Simulation summary

monoclinic LiMg2ScS4 (P2/m) / r²SCAN / volume: 17.6 Å³/atom
monoclinic Y2Co2SnSiC (Cm) / r²SCAN / volume: 16.9 Å³/atom